Within r2SCAN, Ta replacing In in TlSe-type In0.5Ga0.5Te (1 of 8 replaced) is found to have a length of lattice vector a of 8.230 Å and a lattice constant c of 6.919 Å.

Within DD-RSH-CAM, Li2ZnSiS4 (C2) is found to have a calculated band gap Eg of 5.1 eV. In the lab, Li2ZnSiS4 (orthorhombic) shows a band gap of 3.9 eV.

A (010) slab of GaAgSTe (Cc, No. 9) (t_film = 4.2 Å) was studied in r2SCAN, where its E_vac − E_VBM equals 5.9 eV.

B replacing Si in lithium metasilicate (Cmc2_1, No. 36) (1 of 6 replaced) was studied in LAK (remark: doubtful: it includes the strain energy of another functional's geometry), where its substitutional energy equals 3.8 eV.